Calculated properties

Crystal; Space group; Method; Result
Ca2CdPBi; Cmc2_1, #36; MACE-MPA-0 (machine-learned potential); lowest q = 0 optical phonon frequency ν_opt (minus sign if imaginary) 42.78 1/cm
NbLu3O7; Cmcm, #63; PBEsol; "lowest q = 0 optical phonon frequency ν_opt (minus sign if imaginary) -94.47 1/cm; mean high-frequency relative permittivity 5.181; long-wavelength refractive index n_∞ averaged over polarisation directions 2.276"
AlCuLa; P-6m2, #187; SevenNet-0 (machine-learned potential); lowest q = 0 optical phonon frequency ν_opt (minus sign if imaginary) 63.12 1/cm
CuV11; Immm, #71; PET-OMat-S (machine-learned potential); lowest q = 0 optical phonon frequency ν_opt (minus sign if imaginary) 132.3 1/cm
ZrY4N5; I4/m, #87; PET-OMAD-S (machine-learned potential); lowest q = 0 optical phonon frequency ν_opt (minus sign if imaginary) 134.3 1/cm
Fe5Pt6Co; Cmmm; PET-OMat-S (machine-learned potential); lowest q = 0 optical phonon frequency ν_opt (minus sign if imaginary) 70.91 1/cm
NiAs-type titanium monoselenide; -; LDA; lowest q = 0 optical phonon frequency ν_opt (minus sign if imaginary) 179.6 1/cm
TiZnGa; P63/mmc; PBEsol; lowest q = 0 optical phonon frequency ν_opt (minus sign if imaginary) 57.48 1/cm